At the harmonic transition-state theory on optB88-vdW//rev-vdW-DF2 level, the reaction MoO2Cl2* + B* → MoO2Cl* + BCl* on Mo(110) precovered with 23.2 B per nm² (1.12 nm² cell) (remark: the same calculation in rev-vdW-DF2 missed its lab check on clean surfaces' barriers; the barrier may be far too high, as the path may not begin at the reactant's lowest pose; may be too fast, as any rise to the separated fragments isn't counted) shows a log10 of the forward rate constant in site⁻¹ s⁻¹ at 200 °C and unit coverages of -10.7, a log10 of the forward rate constant in site⁻¹ s⁻¹ at 300 °C and unit coverages of -6.4 and a log10 of the forward rate constant in site⁻¹ s⁻¹ at 400 °C and unit coverages of -3.4.

At the harmonic transition-state theory on optB88-vdW//rev-vdW-DF2 level, the reaction Mo((CH3)3CN)2* → Mo(CH3C(CH2)(CH3)N)((CH3)3CN)* + H* on Mo/N-terminated β-Mo2N(001) (remark: the same calculation in rev-vdW-DF2 missed its lab check on barriers; the program warned about an electronic state) shows a log10(k$_1$/s⁻¹), forward step, T = 200 °C of 4.5, a log10(k$_1$/s⁻¹), forward step, T = 300 °C of 5.9, a log10(k$_1$/s⁻¹), forward step, T = 400 °C of 6.9 and a log10 of the reverse rate coefficient in s⁻¹ per surface site at 300 °C, for unit coverages of the reacting species of 5.3.

According to harmonic transition-state theory on optB88-vdW//rev-vdW-DF2, the reaction CH3OH* → CH2OH* + H* on Al/Rh-terminated RhAl(110) (remark: the same calculation in rev-vdW-DF2 missed its lab check on barriers) has a log10(k$_1$/s⁻¹), forward step, T = 200 °C of 2.5, a log10(k$_1$/s⁻¹), forward step, T = 300 °C of 4.1, a log10(k$_1$/s⁻¹), forward step, T = 400 °C of 5.3, a log10 of the reverse rate coefficient in s⁻¹ per surface site at 300 °C, for unit coverages of the reacting species of 5.0 and a log10 of the probability of reaction per surface impingement from the gas at 300 °C of -5.8.

According to harmonic transition-state theory on r2SCAN+rVV10//rev-vdW-DF2, dissociation of adsorbed cyclo[C(CHC)CH(O)CHCCHCH] into cyclo[C(CHC)CH(O)CHCCCH]* and H* on Ru(10-11) (remark: the same calculation in rev-vdW-DF2 missed its lab check on barriers) has a log10(k$_1$/s⁻¹), forward step, T = 200 °C of 6.7, a log10(k$_1$/s⁻¹), forward step, T = 300 °C of 7.9, a log10(k$_1$/s⁻¹), forward step, T = 400 °C of 8.7 and a log10 of the reverse rate coefficient in s⁻¹ per surface site at 300 °C, for unit coverages of the reacting species of 6.5.

At the harmonic transition-state theory on rev-vdW-DF2 level, dissociation of cyclo[CH$_2$CH$_2$CH$_2$CH$_2$CH$_2$CH$_2$]* into cyclo[CH$_2$CH$_2$CH$_2$CH$_2$CH$_2$CH]* and H* on Si-terminated C54-TiSi$_2$(111) (remark: this method missed its lab check on barriers) shows a log10(k$_1$/s⁻¹), forward step, T = 200 °C of -2.3, a log10(k$_1$/s⁻¹), forward step, T = 300 °C of 0.2, a log10(k$_1$/s⁻¹), forward step, T = 400 °C of 1.9, a log10 of the reverse rate coefficient in s⁻¹ per surface site at 300 °C, for unit coverages of the reacting species of 1.4 and a log10 of the probability of reaction per surface impingement from the gas at 300 °C of -11.5.

At the harmonic transition-state theory on r2SCAN+rVV10//rev-vdW-DF2 level, Hf(NH)I$_2$* → HfNI$_2$* + H* on Hf/N-terminated HfN(100) (remark: the same calculation in rev-vdW-DF2 missed its lab check on barriers; the program warned about an electronic state; the barrier may be too low, as DFT didn't follow the whole path) shows a log10(k$_1$/s⁻¹), forward step, T = 200 °C of 3.1, a log10(k$_1$/s⁻¹), forward step, T = 300 °C of 4.8, a log10(k$_1$/s⁻¹), forward step, T = 400 °C of 6.0 and a log10 of the reverse rate coefficient in s⁻¹ per surface site at 300 °C, for unit coverages of the reacting species of 3.9.

According to harmonic transition-state theory on rev-vdW-DF2, the reaction SiHF2* → SiHF* + F* on Si-terminated NbSi2(10-12) (remark: this method missed its lab check on barriers) has a log10(k$_1$/s⁻¹), forward step, T = 200 °C of 8.8, a log10(k$_1$/s⁻¹), forward step, T = 300 °C of 9.5 and a log10(k$_1$/s⁻¹), forward step, T = 400 °C of 9.9.

According to harmonic transition-state theory on RPBE//rev-vdW-DF2, the reaction Al(C2H5)3Cl* → Al(C2H5)2Cl* + C2H5* on Al/Ni-terminated NiAl(110) has a log10(k$_1$/s⁻¹), forward step, T = 200 °C of 9.4, a log10(k$_1$/s⁻¹), forward step, T = 300 °C of 10.1, a log10(k$_1$/s⁻¹), forward step, T = 400 °C of 10.6 and a log10 of the reverse rate coefficient in s⁻¹ per surface site at 300 °C, for unit coverages of the reacting species of 5.3.

At the harmonic transition-state theory on rev-vdW-DF2 level, Ta(NH$_2$)I$_4$* → Ta(NH$_2$)I$_3$* + I* on the N-terminated ε-TaN(10-11) surface (remark: this method missed its lab check on barriers; the barrier may be far too high, as the path may not begin at the reactant's lowest pose) shows a log10(k$_1$/s⁻¹), forward step, T = 200 °C of 5.4, a log10(k$_1$/s⁻¹), forward step, T = 300 °C of 6.5, a log10(k$_1$/s⁻¹), forward step, T = 400 °C of 7.4 and a log10 of the reverse rate coefficient in s⁻¹ per surface site at 300 °C, for unit coverages of the reacting species of -4.8.

According to harmonic transition-state theory on RPBE//rev-vdW-DF2, the reaction HCHO* → CH2* + O* on Ir(211) has a log10(k$_1$/s⁻¹), forward step, T = 200 °C of 4.2, a log10(k$_1$/s⁻¹), forward step, T = 300 °C of 5.8, a log10(k$_1$/s⁻¹), forward step, T = 400 °C of 7.0, a log10 of the reverse rate coefficient in s⁻¹ per surface site at 300 °C, for unit coverages of the reacting species of -0.5 and a log10 of the probability of reaction per surface impingement from the gas at 300 °C of -1.3.

According to harmonic transition-state theory on RPBE//rev-vdW-DF2, the transfer of CH$_3$CH(CH$_2$)CH$_3$ from adsorbed Al(CH$_3$CH(CH$_2$)CH$_3$)Br to the Al-terminated Al$_3$Ta(110) surface leaving adsorbed AlBr has a log10(k$_1$/s⁻¹), forward step, T = 200 °C of 1.0, a log10(k$_1$/s⁻¹), forward step, T = 300 °C of 3.0 and a log10(k$_1$/s⁻¹), forward step, T = 400 °C of 4.4.

According to harmonic transition-state theory on RPBE//rev-vdW-DF2, the splitting of the cyclic adsorbate CH$_2$CH$_2$CHCHCH into adsorbed CpH and one hydrogen adatom on the silicon-terminated (10-12) facet of TaSi$_2$ has a log10(k$_1$/s⁻¹), forward step, T = 200 °C of 4.3, a log10(k$_1$/s⁻¹), forward step, T = 300 °C of 5.9, a log10(k$_1$/s⁻¹), forward step, T = 400 °C of 7.1 and a log10 of the reverse rate coefficient in s⁻¹ per surface site at 300 °C, for unit coverages of the reacting species of 8.5.

According to harmonic transition-state theory on RPBE//rev-vdW-DF2, SiBr$_3$Cl(a) → SiBr$_3$(a) + Cl(a) on the Si-terminated (110) face of Mo$_3$Si (remark: DFT didn't follow the whole path; the reactant is unbound in this method, so this means little) has a log10(k$_1$/s⁻¹), forward step, T = 200 °C of 9.2, a log10(k$_1$/s⁻¹), forward step, T = 300 °C of 9.7 and a log10(k$_1$/s⁻¹), forward step, T = 400 °C of 10.1.

According to harmonic transition-state theory on r2SCAN+rVV10//rev-vdW-DF2, AlH$_3$Cl* → AlH$_2$Cl* + H* on Al/Sc-terminated Al$_3$Sc(111) (remark: the same calculation in rev-vdW-DF2 missed its lab check on barriers; the saddle has no imaginary mode on a rigid slab; the saddle is mainly another motion than the bond's breaking) has a log10(k$_1$/s⁻¹), forward step, T = 200 °C of 12.8, a log10(k$_1$/s⁻¹), forward step, T = 300 °C of 12.6, a log10(k$_1$/s⁻¹), forward step, T = 400 °C of 12.5 and a log10 of the reverse rate coefficient in s⁻¹ per surface site at 300 °C, for unit coverages of the reacting species of 8.0.

At the harmonic transition-state theory on RPBE//rev-vdW-DF2 level, CNH* → NH* + C* on Co/Si-terminated CoSi(100) shows a log10(k$_1$/s⁻¹), forward step, T = 200 °C of -12.6, a log10(k$_1$/s⁻¹), forward step, T = 300 °C of -8.6 and a log10(k$_1$/s⁻¹), forward step, T = 400 °C of -5.7.

At the harmonic transition-state theory on optB88-vdW//rev-vdW-DF2 level, the reaction OH* → H* + O* on Ni/Si-terminated NiSi(010) (axes b < a < c) (remark: the same calculation in rev-vdW-DF2 missed its lab check on barriers) shows a log10(k$_1$/s⁻¹), forward step, T = 200 °C of 3.2, a log10(k$_1$/s⁻¹), forward step, T = 300 °C of 4.8, a log10(k$_1$/s⁻¹), forward step, T = 400 °C of 5.9 and a log10 of the reverse rate coefficient in s⁻¹ per surface site at 300 °C, for unit coverages of the reacting species of -0.1.